Computed values

[HSE06 hybrid DFT] ZrTi₃O₈ (#1): calculated widest gap near the Fermi level = 4.092 eV, calculated gap between filled and empty levels = 4.092 eV